Calculated properties

Cd5Al3B4 (P-6m2) / r²SCAN / bulk modulus B0: 66 GPa
ScMgAg (P4/nmm), no spin / r²SCAN / bulk modulus B0: 61 GPa